First-principles data

Crystal & Space group & Theory & Calculated spin-resolved band gap (one channel) [eV] \\
\hline
Ca3La2Sb3O14 & C2/m & hybrid DFT (HSE06) & 4.47 \\